| Compound | Symmetry | Case | Functional | Remark | Result |
|---|---|---|---|---|---|
| Ni₇Rh₃ | C2/m | (1 0 0) face, 12.7 Å slab | PBEsol | - | surface formation energy 2.72 J/m² |
| Rb₃PoH | R-3m | I dopant on a Po site, site fraction 1/7 | HSE06 | doubtful: differences from other cells or methods may come from unequal k-meshes, smearings or other settings | computed largest energy gap near the Fermi level 2.635 eV |
| Ni₃Pd₃GeSi₅ | P4mm | neutral Pd vacancy (next to 1 Ge and 5 Si), 48-atom supercell, elemental reference states | optPBE-vdW | doubtful: it includes the strain energy of another functional's geometry | ΔE_f 1.18 eV |
| SnIrNb₆ | Pm-3 | Zn dopant on a Sn site, site fraction 1/4 | vdW-DF3-opt2 | doubtful: it includes the strain energy of another functional's geometry | substitution energy 0.12 eV |